Computed values

DFT-r2SCAN run on Pt8Zn (I4/mmm, tetragonal) finished: total magnetic moment per atom = 0.00 Bohr magnetons per atom